Crystal & Theory & Remark & Energy of the substitutional Bi above the most stable state of Bi there [eV] & Energy of the pair of substitutional Bi and a vacancy on Cu sites above the most stable state of Bi there [eV] \\
\hline
Bi diffusion along the Σ5 (310)[001] symmetric tilt grain boundary in fcc Cu & DFT-PBEsol & the same calculation in r2SCAN missed its lab check & 0.09 & 0.00 \\